Simulation summary

AlGe2Se in P-3m1
functional: optB86b-vdW
density: 4.30 g/cm3
energy relative to competing phases: 16 meV/atom

MgHg2Cd3Zn2 in Amm2
functional: r²SCAN
density: 9.24 g/cm3
energy relative to competing phases: 92 meV/atom
crystal binding energy relative to isolated atoms: 1.07 eV per atom
electronic DOS g(EF): 0.27 per eV per atom